Calculated properties

## magnesium iodide (MgI2) [P3m1, #156]
rVV10 results
calculated band-gap energy: 3.14 eV

## Y3NiZn2Al3 [P-62m], (10-10) surface, 18.0 Å film
HISS results
calculated band-gap energy: 0.00 eV

## Pt2NbSe2STe3 [Cm, #8]
HSE06 results
calculated band-gap energy: 0.00 eV

## Ta2FeS6 [C2/m, #12], nanosheet, 2 layers thick
PBEsol+DMFT results
calculated band-gap energy: 0.00 eV

## Au2RbAsS4(010) [I222, #23], 11.8 Å thick layer
r²SCAN results
calculated band-gap energy: 1.85 eV

## ScSrP [P4/nmm, #129]
HSE03 results
calculated band-gap energy: 0.00 eV

## Ag3AuPt2(0001) [P-3m1, #164], 14.1 Å thick layer
HSE06 results
calculated band-gap energy: 0.00 eV

## silicon monotelluride (SiTe) [Cmc2_1, #36]
HSE06+D3 results
calculated band-gap energy: 1.02 eV
experimental value: SiTe (amorphous): optical gap = 1.24 eV (mobility edge to mobility edge transition, pump-probe reflectivity)

## Rh2B [Pnma]
HISS+SOC results
calculated band-gap energy: 0.00 eV

## NiTiSrAs2(100) [I-4m2, #119], 5.9 Å thick layer
HSE06 results
calculated band-gap energy: 0.00 eV

## ZnRuSrP(100) [P4/nmm, #129], 11.8 Å thick layer
HSEsol+SOC results
calculated band-gap energy: 0.00 eV

## ScZrFeSi2 [C2/m]
HSE06 results
calculated band-gap energy: 0.00 eV

## Zr6PdIn [I4/mmm], (100) surface, 4.4 Å film
HSE06 results
calculated band-gap energy: 0.00 eV

## Mg2Pd3Zn [P4/mmm], (110) surface, 6.3 Å film
WC results
calculated band-gap energy: 0.00 eV

## RhInF6 [C2/m, #12]
PBEsol+DMFT results
calculated band-gap energy: 2.71 eV

## Cd3S2Se(010) [Cc, #9], 10.9 Å thick layer
HSEsol results
calculated band-gap energy: 2.18 eV

## Zn2CdMgTe4(11-20) [R3m, #160], 6.6 Å thick layer
LDA results
calculated band-gap energy: 1.93 eV

## NiBa3O4 [R-3c, #167]
HSE06 results
calculated band-gap energy: 3.14 eV

## HfSrP2(11-20) [R3m, #160], 11.5 Å thick layer
PBEsol results
calculated band-gap energy: 0.00 eV

## Pb2BaC2O6F2 [R-3m, #166], nanosheet, 1L
HSE12s results
calculated band-gap energy: 5.22 eV

## Al3Au2NiZrSc2, film with its surfaces parallel to the (010) planes, ~12 Å slab cut parallel to {10-10} of the hexagonal parent structure, with Ag occupying the outermost Au sites
HSE06 results
calculated band-gap energy: 0.00 eV

## AlIn3P2As2 [Cmm2, #35]
PBE0@PBE results
calculated band-gap energy: 2.04 eV

## Si4Se3S [P1, #1]
HSE06 results
calculated band-gap energy: 1.00 eV

## GaHg2AgS4 [I-42m, #121]
PBEsol results
remark: doubtful: the gap is so narrow that the bands may be crossed or inverted
calculated band-gap energy: 0.12 eV

## AlTiN(100) [I-4m2, #119], 4.2 Å thick layer
HSEsol results
calculated band-gap energy: 0.00 eV

## V2ScB6(10-10) [P6/mmm, #191], 18.1 Å thick layer
LDA results
calculated band-gap energy: 0.00 eV

## Ni3CuAl2 [P4/mmm]
PBEsol results
calculated band-gap energy: 0.00 eV

## Zr2Hf3S9Te [Cm, #8], nanosheet, 1L
TM results
calculated band-gap energy: 0.28 eV

## Mg2Hf2Pt3 [Cm]
AM05 results
calculated band-gap energy: 0.00 eV

## In4N3As [P3m1], (11-20) surface, 3.7 Å film
HSE06 results
calculated band-gap energy: 2.22 eV

## Ca2AsH(001) [P4/nmm, #129], 8.1 Å thick layer
r²SCAN results
calculated band-gap energy: 1.85 eV

## GaBN2 [P3m1], (11-20) surface, 5.7 Å film
HSE06 results
calculated band-gap energy: 3.16 eV